Simulation summary

Nb$_6$RhC$_4$ [Cmcm, orthorhombic] | r2SCAN | formation energy: -0.6 eV/atom
MgZrPd2Ag2In2 [P-4m2] | r2SCAN | formation energy: -0.4 eV/atom
Sc$_8$Ga$_2$Ge [C2/m, monoclinic] | r2SCAN | formation energy: -0.4 eV/atom
AcAuGe [P6$_3$/mmc, hexagonal] | r2SCAN | formation energy: -1.0 eV/atom